W3Ag (Pm-3m) | DFT (PBEsol) | lattice constant a: 3.969 Å
WMoGeSi<sub>3</sub> (P4mm) | DFT (PBE) | lattice constant a: 3.253 Å | lattice constant c: 7.981 Å